B3LYP-D4/C-PCM predicts that the first intermediate in the aqueous cleavage of the Si-O bond of SiF3-OB(OH)3⁻ (a cluster model of borosilicate glass) by acid hydrolysis with H3O⁺ (3 further explicit waters, etchant at 1 mol/L, associative path; at this point: adduct) has a Si-O distance (bond to the leaving group) of 1.607 Å.

LAK on r2SCAN geometries predicts that an O atom (bonded to 1 In and 3 Zn; 2.47 Å from the defect) at an O vacancy (charge +2; the missing O was bonded to 1 In, 1 Ga and 2 Zn; nearest metals Zn at 2.1 Å, Zn at 2.2 Å, In at 2.4 Å, Ga at 2.5 Å and In at 3.0 Å) in non-crystalline In–Ga–Zn oxide with [In]:[Ga]:[Zn] = 2:1:3 (remark: such values missed their lab check; a learned potential made the glass) has a quadrupole coupling C_Q of ¹⁷O of 1.37 MHz.

HSE06 predicts that NaPd3H2 [Cmmm, no. 65] (r2SCAN-relaxed structure, c < a < b) has a ballistic conductance per area (across the (001) plane) of 0.605 ×10¹⁵ S/m², a ballistic conductance per area (across the (100) plane) of 0.360 ×10¹⁵ S/m², a ballistic conductance per area (across the (010) plane) of 0.392 ×10¹⁵ S/m², a ballistic conductance per area (across the (110) plane) of 0.355 ×10¹⁵ S/m², a ballistic conductance per area (across the (101) plane) of 0.564 ×10¹⁵ S/m² and a ballistic conductance per area (across the (011) plane) of 0.583 ×10¹⁵ S/m².

rev-vdW-DF2 predicts that the reaction Al(CH3)3F* → Al(CH3)3* + F* on Al-terminated γ-TiAl(110) (remark: this method puts whole depositions too far uphill) has a reaction energy (each species adsorbed separately) of 0.10 eV.

ωB97X-D3(BJ) gives gaseous SiEtCl3⁻ (doublet, anion of: trichloro(ethyl)silane) a Hirshfeld charge on the Si atom of 0.16 e, a Hirshfeld charge on the ethyl ligand of -0.22 e, a least positive Hirshfeld charge on one Cl atom of -0.35 e, a most positive Hirshfeld charge on one Cl atom of -0.24 e, a Hirshfeld spin population on the Si atom of 0.55 and a Hirshfeld spin population on the ethyl ligand of 0.05.

r2SCAN+rVV10 gives the reaction Hf-O + H2 → Hf-H + H-O of one molecule with one Hf-O bond in HfO2 (amorphous) (one representative scissile bond (2 Å), attacked Hf centre bound to 5 O, leaving-group O bound to 4 Hf at 102°, 108° and 123° to the scissile bond) (remark: a learned potential made the glass; other bonds change too) a zero-point correction to the energy of the molecule beside the bond before it reacts (relative to the free gas and the empty glass) of 0.24 eV.

PBE0-D3(BJ)//ωB97X-D3(BJ) gives the gas-phase DEA reaction ICl2 + e⁻ → ICl⁻ + Cl (remark: not checked against measurements) a thermochemical threshold energy at 0 K of -1.44 eV.

ωB97M-V without VV10//ωB97X-D3(BJ) gives gaseous InF3(OMe2) (name: (dimethyl ether)trifluoroindium) (remark: not checked against measurements) a mean static electronic polarizability of 9.15 Å³.

r2SCAN gives a Zn atom (neighbours O at 1.93, 1.93 and 2.02 Å; nearest metal Zn at 2.74 Å; 1.94 Å from the defect) at an O vacancy (charge +1; the missing O was bonded to 4 Zn; nearest metals Zn at 1.9 Å, Zn at 1.9 Å, Zn at 2.0 Å, Zn at 2.1 Å and Zn at 3.5 Å) in amorphous In-Zn-O with In:Zn = 1:5 (remark: a learned potential made the glass; it may ionize in a larger cell; this form is never the stable one in HSE06) a net s spin on the atom (in its PAW sphere) of 0.032 electrons, a net p spin on the atom (in its PAW sphere) of 0.038 electrons and a net d spin on the atom (in its PAW sphere) of 0.007 electrons.

r2SCAN molecular dynamics predicts that one impact of a neutral 15 eV Ar atom on amorphous SiO2 with 1.4 free OH groups per nm² (incident along the normal, aimed at a point 0.1 Å from the middle of the widest gap between the top atoms, on a line that passes 0.78 Å from O 3.4 Å below the top and 1.48 Å from Si 3.7 Å below the top, slab at 0 K, at the moment of the greatest force on the projectile) (remark: one trajectory, not a mean; a learned potential made the glass) has a force on the projectile of 14.4 eV/Å, a distance from the projectile to the nearest O atom of 1.91 Å and a depth of the projectile (below the host's highest atom, negative above it) of 1.94 Å.

r2SCAN+rVV10 predicts that polar orthorhombic (Pca21) ZrO2 with Si on 6.25% of the cation sites and Ce on 6.25% of the cation sites (stress-free, one quasi-random Zr28Si2Ce2O64 cell) (remark: not checked against measurements) has a mean optical permittivity of 5.10.

HSE06-D3(BJ)//r2SCAN+rVV10 predicts that the reaction Sn(CH3)* + 3 F* → Sn vacancy + SnF3(CH3)(g) at a top Sn atom (originally bonded to 6 F) on (001) surface of SnF4 (simulation cell with a 1.65 nm² cross-section parallel to the surface) (remark: not checked against measurements) has a desorption energy of the etch product of 4.23 eV.

r2SCAN+rVV10 predicts that tricarbonyl(2,3-dimethylbutadiene)ruthenium adsorbed on diamond(100)-(2×1), with one H on each dimer atom (molecular adsorbate, areal density 0.99 nm⁻²) has a net Bader charge on the adsorbate of -0.03 e and a vacuum level shift on adsorption of 0.06 eV.

HSE06 on r2SCAN geometries predicts that an O atom (bonded to 1 In and 2 Ga; 3.41 Å from the defect) at an O vacancy (charge +2; the missing O was bonded to 2 Ga and 1 Zn; nearest metals Ga at 2.3 Å, Zn at 2.6 Å, Ga at 3.0 Å, Ga at 3.4 Å and Zn at 3.4 Å) in a-InGaZnO4 (remark: such values missed their lab check; a learned potential made the glass) has a quadrupole coupling C_Q of ¹⁷O of 3.96 MHz.

RPBE//r2SCAN+rVV10 predicts that phenylphosphonic acid adsorbed on pristine (100) surface of TiN (cell footprint 1.16 nm²) (remark: not checked against measurements) has a molecular adsorption energy (negative if bound) of 0.40 eV.

r2SCAN ΔSCF on HSE06 geometries predicts that an N atom (bonded to 4 Ga at 1.94 to 1.96 Å; 1.3 Å into the Al0.25Ga0.75N from the interface at the metal face (0001) of Al0.25Ga0.75N) in a stack of Si3N4 on the polar faces of Al0.25Ga0.75N (remark: atoms' shifts narrowly missed their lab check; one small model of the interface) has a core-level N 1s binding-energy shift (relative to the mean line inside the Al0.25Ga0.75N) of 0.13 eV.

B2GP-PLYP-D3(BJ)//ωB97X-D3(BJ) gives the gas-phase dissociative electron attachment e⁻ + Mo(CO)(NO) → Mo(CO) + NO⁻ (remark: not checked against measurements; a ground state's spin is unsure; spin-contaminated) a thermochemical threshold energy at 0 K of 2.78 eV.

transition-state theory on rev-vdW-DF2//r2SCAN+rVV10 gives the reaction MoO2Cl2 → MoO2Cl2* (between the inhibitors) at a full inhibitor layer of bis(dimethylamino)dimethylsilane (bound by SiMe2(NMe2)2 → SiC6H17N2* + ½ H2; 1.9 per nm²) on clean (0001) facet of Ru (10 Pa gas pressure, 1.57 nm² cell) (remark: not checked against measurements; from a constrained structure, not a true saddle; the adsorbed precursor is ionized, so this holds only at about one per cell; the inhibitors move aside, over an unknown barrier; the top may be a constrained point on the way into the layer; with estimated vibrations) a log10 of the net rate per site in s⁻¹, ignoring competing reactions (250 °C) of 4.0, a log10 of the net rate per site in s⁻¹, ignoring competing reactions (400 °C) of 2.8 and a log10 of the net rate per site in s⁻¹, ignoring competing reactions (550 °C) of 0.0.

ωB97M-V//ωB97X-D3(BJ) gives the process e⁻ + NbF5(OH2) → NbF5⁻ + H2O (DEA, gas phase) (remark: not checked against measurements) a thermochemical threshold energy at 0 K of -1.15 eV.

r2SCAN+rVV10 predicts that a tetragonal PbTiO3(001) film (space group P4mm) between two short-circuited SrO-terminated SrRuO3(001) electrodes (abrupt interfaces, cubic-phase perovskite SrRuO3 strained to match a single-domain, TiO2-terminated film of 25 cation planes) (remark: not checked against measurements) has a lower principal strain of the electrode to fit the film (positive if tensile) of -1.0 % and a higher principal strain of the electrode to fit the film (positive if tensile) of -1.0 %.

r2SCAN+rVV10 gives one tantalum atom on an unsupported, defect-free monolayer of 1H-WS2 (at the saddle point for penetration through the sheet) a deformation energy of the sheet of 8.86 eV.

PBEsol ΔSCF on r2SCAN+rVV10 geometries predicts that a C atom (bonded to 3 H and C; one of 4 alike) of intact adsorbed SiH2(NEt2)2 on clean C54-TiSi2(001) slab (θ = 0.64 nm⁻²) (remark: its lab check passed, but had no case like this; the thin slab distorts; the surface is metastable, as it has a lower form; partly dissociated, with a bond stretched by over 18%) has a core-level C 1s binding energy (from the Fermi level, calibrated to one measured line) of 284.95 eV.

PBEsol gives perovskite SrTiO3:Mg,La (1 Mg_Ti + 2 La_Sr per 8 f.u.) (lowest-energy config. found, stress = 0, SG P1, pseudocubic a ≤ b ≤ c) (remark: not checked against measurements; functionals disagree on how polar it is; the cell is polar, so this may be a frozen ferroelectric's response; omits the quantum motion that keeps real SrTiO3 non-polar; includes local shifts around the defects) an ionic polarization from formal charges of 11.4 μC/cm².

PBE0-D3(BJ)//ωB97X-D3(BJ) gives the reaction GeH2Cl2(g) + e⁻ → GeH2Cl⁺(g) + Cl⁻(g) + e⁻ (remark: not checked against measurements) a thermochemical threshold energy at 0 K of 8.53 eV.